the surface reaction CHNH* → CNH* + H* on the Si-terminated PtSi(011) surface (axes b < a < c) was studied in harmonic transition-state theory on rev-vdW-DF2 (remark: this method missed its lab check on barriers), where its log10(k_f/s⁻¹) at 200 °C equals 0.2, its log10(k_f/s⁻¹) at 300 °C equals 2.7, its log10(k_f/s⁻¹) at 400 °C equals 4.5 and its log10 of the site-normalized backward rate constant in s⁻¹ at unit coverages, 300 °C equals 5.4.